Computed values

According to DFT-HSE06, a defect pair of a Ta dopant on a Hf site and an Y dopant on a Hf site in hafnia (HfO<sub>2</sub>) in Pca2<sub>1</sub> (charge -1, spin 1/2, about C1 symmetry) (remark: the electron may be partly the host's own) has a net spin on all the Hf atoms of 0.06 electrons, a net spin on all the O atoms of 0.23 electrons, a net spin on all the Ta atoms of 0.71 electrons and a net spin on all the Y atoms of 0.00 electrons.